| Compound | Space group | System | Functional | Remark | ΔE_sub [eV] |
|---|---|---|---|---|---|
| Zr5Si3 | Fmmm, #69 | point defect Ga_Si (9-fold site), substitution level 1/12 | PBEsol | - | 1.0 |
| Fe2NiB2 | P4/mbm, #127 | point defect Al_Fe, substitution level 1/16 | r2SCAN | doubtful: it includes the strain energy of another functional's geometry | 0.0 |
| 6H-SiC | - | point defect Pd_Si (site 3 of 3), substitution level 1/24 | MACE-MPA-0 (machine-learned potential) | - | 4.0 |
| V4PS8 | F-43m, #216 | point defect In_V, substitution level 1/8 | BEEF-vdW | doubtful: it includes the strain energy of another functional's geometry | 1.3 |